GGA-PBE predicts that Y2Sc3N5 (C2/m, #12) (+2.4% shear strain between [001] and [010]) has an average nearest-neighbor distance ⟨dNN⟩ of 2.258 Å, a shortest center-to-vertex distance in the Y coordination polyhedron of 2.325 Å and a maximum distance from Y to its first-shell neighbors of 2.451 Å.

GGA-PBEsol gives HfZrN2 (P-6m2, #187) (+2.25% biaxial strain in the (10-10) plane, other dimensions held) an average nearest-neighbor distance ⟨dNN⟩ of 2.268 Å, a shortest center-to-vertex distance in the Hf coordination polyhedron of 2.260 Å and a maximum distance from Hf to its first-shell neighbors of 2.294 Å.

GGA-PBE predicts that orthorhombic iron diselenide (+2.4% uniaxial strain along [010], other dimensions held) (remark: doubtful) has an average nearest-neighbor distance ⟨dNN⟩ of 2.385 Å, a shortest center-to-vertex distance in the Fe coordination polyhedron of 2.385 Å and a maximum distance from Fe to its first-shell neighbors of 2.410 Å.

r2SCAN meta-GGA predicts that TaNbAsP (Pmm2, #25) (+1.5% biaxial strain in the (001) plane, other dimensions held) has an average nearest-neighbor distance ⟨dNN⟩ of 2.587 Å, a shortest center-to-vertex distance in the As coordination polyhedron of 2.628 Å and a maximum distance from As to its first-shell neighbors of 2.638 Å.